At the r2SCAN+rVV10 level, one H2O molecule in glassy TiO2 (at one cell's bottleneck, in a ring of 5 Ti and 5 O atoms, centred 1.6 Å from the nearest atom of the undisturbed glass, closest contact H to O 1.48 Å, at the transition state) (remark: a learned potential made the glass; bonds of the glass change; for the intact gas, which may also react with the glass; a lower path may be missing) shows a harmonic wavenumber ν̃ of the highest-frequency guest mode in a rigid glass matrix of 3060 cm^-1, a 2nd largest harmonic wavenumber of the guest species with the host immobilized of 3020 cm^-1, a guest harm. vib. freq. (3rd highest, glass fixed) of 1600 cm^-1, a harmonic wavenumber ν̃ of the 4th highest guest mode in a rigid glass matrix of 940 cm^-1, a harmonic wavenumber ν̃ of the 5th highest guest mode in a rigid glass matrix of 770 cm^-1 and a harmonic wavenumber ν̃ of the 6th highest guest mode in a rigid glass matrix of 710 cm^-1. According to r²SCAN, vacancy-mediated Ru diffusion in zirconium nitride (space group Fm-3m, No. 225) (on Zr's site, paired with a vacancy of Zr) has a Bader charge of Ru in the lowest-energy configuration of 0.82 e, a magnetic moment of Ru in the lowest-energy state of 0.0 μB, a relaxation volume in the lowest-energy state of -7.2 Å³ and a d_min(Ru-N) in the lowest-energy configuration of 2.20 Å. At the PBE0-D3(BJ) level, the gas-phase reaction LaCl3(C2H4) → LaCl3 + C2H4 shows a shortest La-C distance to the leaving group in the reactant geometry of 3.063 Å, a d_max(La-C) to the leaving ligand in the reactant of 3.067 Å, a summed Wiberg-Mayer bond order to the departing ligand of 0.27, a Σq_Bader over the atoms of the leaving ligand, reactant state of 0.06 e and a vertical electronic dissociation energy (unrelaxed fragments) of 67 kJ/mol. According to HSE06 + transition-state theory with a kT/h prefactor, O-vacancy defect near the interface of an amorphous Al2O3 film on amorphous InGa3Zn2O8 (2.0 Å into the amorphous Al2O3 from interface 1, total charge +1, reaction: H in the O vacancy → the vacancy + H on a nearby anion) (remark: one path at one site in one model; not checked against measurements) has a log10 of the ZPE-corrected forward rate constant in s⁻¹ at 125 °C of -16.5 and a log10 of the ZPE-corrected forward rate constant in s⁻¹ at 400 °C of -4.2. At the transition-state theory on optB88-vdW//r2SCAN+rVV10 level, MoO2Cl2 adsorbed on a full inhibitor layer of bis(dimethylamino)dimethylsilane (bound by SiMe2(NMe2)2 → SiC6H17N2* + ½ H2; 1.9 per nm²) on pristine Ru(0001) (1.57 nm² cell) (remark: not checked against measurements; it binds more strongly between the inhibitors; the adsorbed precursor is ionized, so this holds only at about one per cell; with estimated vibrations) shows an Arrhenius activation energy Ea,des for desorption of the intact molecule, T = 400 °C of 0.91 eV, a common logarithm of k_des in s⁻¹ for the molecularly adsorbed species leaving intact at 250 °C of 7.7, a common logarithm of k_des in s⁻¹ for the molecularly adsorbed species leaving intact at 400 °C of 9.6 and a common logarithm of k_des in s⁻¹ for the molecularly adsorbed species leaving intact at 550 °C of 10.9. At the r²SCAN level, a free-standing (100) slab, 1.14 nm thick, of rhodium (space group Fm-3m, No. 225) (6 atomic layers, with 6.9 O atoms/nm² adsorbed in an ordered layer on the top face, 300 K, current along [001]) (remark: not checked against measurements) shows a ballistic electrical conductance per unit width with a rigid -0.2 eV shift of the Fermi level of 21.5 G₀/nm, a ballistic electrical conductance per unit width with a rigid -0.1 eV shift of the Fermi level of 21.8 G₀/nm, a ballistic electrical conductance per unit width with a rigid +0.1 eV shift of the Fermi level of 20.9 G₀/nm and a ballistic electrical conductance per unit width with a rigid +0.2 eV shift of the Fermi level of 21.8 G₀/nm. At the DD-PBE0 on HSE06 geometries level, the Al_Si defect in α-quartz silica (charge 0, spin 1/2, about C1 symmetry, nucleus: Al with 4 O at 1.69 to 1.83 Å, part of the defect, 1.83 Å from the atom with the most spin) (remark: HSE06, which gave the structure, may spread the hole too far; the isotropic part lacks core polarization) shows a ²⁷Al isotropic hyperfine coupling constant of -21.4 MHz and an axial part b of the aluminum-27 hyperfine interaction (A∥ = A_iso + 2b) of 1.14 MHz. According to rev-vdW-DF2//r2SCAN+rVV10, MeOH adsorbed on AlN(0001), with NH2 on three in four of the top Al atoms and NH3 on the rest (coverage 1.00 per nm², intact) (remark: not checked against measurements; the slab has an unscreened polarization field) has an adsorption energy E_ads (negative = exothermic) of -0.38 eV. According to HSE, v_Si–Al_Si in c-silicon (charge -1, spin 1, about D3d symmetry, nucleus: Si with 4 Si at 2.36 to 2.39 Å, 4.0 Å from the atom with the most spin, mean of 6 alike) (remark: the ground state is unsure; the isotropic part lacks core polarization) has a smallest-magnitude principal value of the ²⁹Si hyperfine tensor of -2.45 MHz, an intermediate-magnitude principal value of the ²⁹Si hyperfine tensor of -2.51 MHz and a largest-magnitude principal value of the ²⁹Si hyperfine tensor of -5.16 MHz. According to rev-vdW-DF2, OH adsorbed on TiN(111), with a full layer of O in the places of the next N, and H on one O in three (coverage 1.08 per nm², intact) (remark: an idealized termination; at best metastable, as a reacted form is lower in r2SCAN+rVV10; a bond of the surface opens) has a shortest adsorbate–surface O–Ti distance of 1.82 Å. At the HSE06 on r2SCAN geometries level, an H that isn't a hydroxyl's at an O vacancy holding one H (charge 0; with one electron trapped on metals) in non-crystalline InGaZnO4 (remark: not checked against measurements; a learned potential made the glass; such forms are almost never the stable ones; most sites may ionize in a larger cell; some sites aren't minima in HSE06; some sites ionize in HSE06) shows a ¹H isotropic hyperfine coupling a_iso averaged over 16 sites of 57 MHz, a minimum isotropic ¹H hyperfine coupling constant over 16 sites of 3 MHz, a maximum isotropic ¹H hyperfine coupling constant over 16 sites of 265 MHz, a variability (1 SD) of the Fermi contact term of the ¹H hyperfine interaction across 16 sites of 72 MHz, an isotropic ¹H hyperfine coupling (mean over the 4 sites where it's bonded to 1 Ga) of 95 MHz and an isotropic ¹H hyperfine coupling (mean over the 3 sites where it's bonded to 1 Ga and 1 Zn) of 42 MHz. According to harmonic transition-state theory on r2SCAN+rVV10//rev-vdW-DF2, the reaction cyclo[CH(Si)CHCHCHCH]* → (Cp)* + Si* on Co/Si-terminated CoSi(100) (remark: the same calculation in rev-vdW-DF2 missed its lab check on barriers; the slab's lower magnetic state isn't used) has a log10 of the forward rate constant in s⁻¹ at 200 °C of 9.5, a log10 of the forward rate constant in s⁻¹ at 300 °C of 10.2, a log10 of the forward rate constant in s⁻¹ at 400 °C of 10.8 and a log10 of the site-normalized backward rate constant in s⁻¹ at unit coverages, 300 °C of 9.4. According to rev-vdW-DF2//r2SCAN+rVV10, the etch step *NbCl3 + *Cl → NbCl4(g) (the Nb is an adatom, and takes Cl from the terrace) on Nb(110) with 0.8 Cl per nm² on its terrace (1.23 nm² cell) (remark: not checked against measurements; a higher saddle may lie on the way) has an activation energy barrier of 0.39 eV and a barrier for the reverse step, starting from the adsorbed products of 0.05 eV. According to transition-state theory on rev-vdW-DF2//r2SCAN+rVV10, the reaction C6H13* + H2 → C6H14 + H* at a full inhibitor layer of hexanethiol (bound by HexSH → C6H13* + S* + ½ H2; 2.6 per nm²) on pristine Mo(110) (1.54 nm² cell, gas at 10 Pa) (remark: r2SCAN+rVV10 missed its lab check on layers' densities and losses) has an activation energy for reaction out of the adsorbed state from the Arrhenius equation at 250 °C of 0.21 eV, a lg(k/s⁻¹) for the reaction starting from the adsorbed state, 250 °C of 8.1, a log10 of the rate constant of the reverse reaction in s⁻¹ at 250 °C of 4.3, an Ea for desorption of the gaseous product (Arrhenius, 250 °C) of 0.52 eV, a log10 k_des (k_des in s⁻¹) for the gaseous product at 250 °C of 11.2 and a log10 of the fraction of impinging molecules that react at 250 °C of -4.3. According to HSE, v_O–Mg_Hf in o-hafnium oxide (space group Pca2_1, No. 29) (in its lowest form at each charge) (remark: the supercell may bias an open shell's anisotropy; not checked against measurements) has a defect level E(0/-1) − Ev, hydrostatic strain with ΔV/V₀ = -1.5% of 4.505 eV, a defect level E(0/-1) − Ev, hydrostatic strain with ΔV/V₀ = +1.5% of 4.503 eV, a (0/-1) charge transition level above the VBM at -2% biaxial strain in the (001) plane of 4.536 eV, a (0/-1) charge transition level above the VBM at +2% biaxial strain in the (001) plane of 4.475 eV, a Fermi level above EV at which the stable charge state changes between 0 and -1, at -1% strain under uniaxial stress along [100] of 4.494 eV and a Fermi level above EV at which the stable charge state changes between 0 and -1, at +1% strain under uniaxial stress along [100] of 4.512 eV. According to B3LYP-D4/C-PCM, the second transition state in the aqueous cleavage of the Ge-O bond of Ge(OH)3-OH by H3PO4 (3 further explicit waters, etchant at 1 mol/L, associative path; at this point: Ge-O breaks) has a Ge–O(leaving group) distance of 2.669 Å and an imaginary frequency magnitude of 61 cm^-1.